First-principles data

| Formula | Case | Method | C 2p AO contribution to the ionized MO (vertical ionization) [%] | Root-mean-square (RMS) radius of the orbital from which the electron is removed in vertical ionization [Å] |
|---|---|---|---|---|
| gaseous Y(allyl)3 | name: tris(allyl)yttrium | ωB97M-V//ωB97X-D3(BJ) | 93 | 2.6 |